Task: estimate the PBEsol+D3 result for BaZnGa2Al in I-4m2 (remark: doubtful: it includes the strain energy of another functional's geometry).
Answer: E_f -0.39 eV atom⁻¹

Q: What does TM give for MgSiB4 in P6/mmm?
A: The electronic DOS in a window of about ±0.4 eV centered on the Fermi energy is 0.157 states/eV per atom.